Calculated properties

HSE06, as a correction to r2SCAN+rVV10 gives the (10-1) Cs6Sb2Se7 surface (P21) an ionisation energy by HSE06 of 4.46 eV and an electron affinity by HSE06 at the most stable face of 2.38 eV.